Calculated properties

We ran DFT-HSE06 on substitutional F at the O site in amorphous InGaZnO4 (O site, d(O–Ga) = 1.86, 1.90 Å, d(O–Zn) = 2.06 Å and d(O–In) = 2.29 Å in the defect-free cell) (remark: a learned potential made the glass; not checked against measurements; one site in one model) and found that its ΔE for filling V_O with ½F2 (q = 0 → +1, E_F = E_CBM, negative if favorable) is -4.49 eV and its ΔE for filling V_O with ½F2 (q = +2 → +1, E_F = E_CBM, negative if favorable) is -4.09 eV.